Simulation summary

| crystal | case | theory | remark | result |
|---|---|---|---|---|
| gallium zinc oxide (amorphous, 5 Ga per 1 Zn) | Ga atom (neighbours O at 1.82, 1.83 and 1.84 Å; nearest metal Ga at 2.80 Å; 1.68 Å from the defect) at an O vacancy with one H 2.5 Å away (charge 0; as H on metal; the missing O was bonded to 2 Ga and 1 Zn; the metals nearest to the vacant site are Ga at 1.7 Å, Ga at 1.8 Å, Zn at 2.4 Å, Ga at 2.9 Å and Ga at 3.1 Å) | HSE06 on r²SCAN geometries | a learned potential made the glass; this form is never the stable one in HSE06 | integrated s spin density within the atom's PAW sphere 0.030 electrons; spin-up minus spin-down p occupancy of the atom's PAW sphere 0.073 electrons; on-site d spin population (PAW sphere) 0.022 electrons |
| amorphous InGaZnO<sub>4</sub> quenched at 270 K/ps | O atom (neighbours Zn at 1.97 Å (which has 4 O), In at 2.18 Å (6 O), In at 2.21 Å (5 O), In at 2.27 Å (4 O); 2.56 Å from the defect) at an O vacancy with one H 3.7 Å away (charge 0; as H on metal; the missing O was bonded to 2 In and 1 Ga; the metals nearest to the vacant site are In at 2.0 Å, Zn at 2.2 Å, Zn at 2.6 Å, Zn at 2.7 Å and Ga at 2.9 Å) | LAK on r²SCAN geometries | a learned potential made the glass; it may ionize in a larger cell | integrated s spin density within the atom's PAW sphere 0.015 electrons; spin-up minus spin-down p occupancy of the atom's PAW sphere 0.080 electrons |
| amorphous In-Ga oxide (In:Ga = 1:5) | O atom (neighbours Ga at 1.82 Å (which has 3 O), Ga at 1.88 Å (4 O), Ga at 2.00 Å (5 O); 1.69 Å from the defect) at an O vacancy holding one H (charge 0; as H on metal; the missing O was bonded to 3 Ga; nearest metals Ga at 1.9 Å, Ga at 1.9 Å, Ga at 2.5 Å, Ga at 3.3 Å and Ga at 3.5 Å) | DFT (r2SCAN) | a learned potential made the glass; this form is never the stable one in HSE06 | integrated s spin density within the atom's PAW sphere 0.008 electrons; spin-up minus spin-down p occupancy of the atom's PAW sphere 0.079 electrons |
| amorphous Ga-Zn oxide (Ga:Zn = 2:1) | Ga atom (neighbours O at 1.81, 1.82, 1.86 and 1.88 Å; nearest metal Ga at 2.76 Å; 7.75 Å from the defect) at an O vacancy holding one H (charge 0; as H on metal; the missing O was bonded to 2 Ga and 1 Zn; nearest metals Ga at 1.8 Å, Ga at 1.8 Å, Zn at 2.2 Å, Ga at 3.0 Å and Zn at 3.1 Å) | HSE06 on r²SCAN geometries | a learned potential made the glass; this form is never the stable one in HSE06 | integrated s spin density within the atom's PAW sphere 0.002 electrons; spin-up minus spin-down p occupancy of the atom's PAW sphere 0.001 electrons; on-site d spin population (PAW sphere) 0.001 electrons |